First-principles data

interfacial Ge dangling bond (Si₂Ge back-bonds) at SiO2 on unstrained Si0.75Ge0.25(001), 1.4 Å into the Si0.75Ge0.25 from interface 1, total charge +1, reaction: Ge-H + H on an anion → bare Ge + H2
functional: HISS + transition-state theory with a kT/h prefactor
remark: one path at one site in one model; the same calculation in HSE06 missed its lab check
log10 kr (s⁻¹, ZPE-corrected, T = 125 °C): 8.4
log10 kr (s⁻¹, ZPE-corrected, T = 400 °C): 10.5